When the gas-phase reaction CH3CH2SH + cyclo[OSiH2OSiH2] → CH3CH2SSiH2OSiH2OH (second reactant: a molecular model of a siloxane ring of two Si; surface modeled: silica) is calculated with r2SCAN-D4//ωB97X-D3(BJ) (remark: not checked against measurements), the reaction enthalpy at 298 K is -87.5 kJ/mol.
When COOH(ads) → CO(ads) + OH(ads) on ε-TaN(10$\bar{1}$1) (N termination) is calculated with rev-vdW-DF2, the C-O distance in the transition state (breaking bond) is 2.00 Å, the magnitude of the transition state's imaginary frequency (rigid slab) is 309 cm-1, the net Bader charge on the adsorbate in the transition state is -1.47 e and the zero-point correction to the forward barrier is -0.08 eV.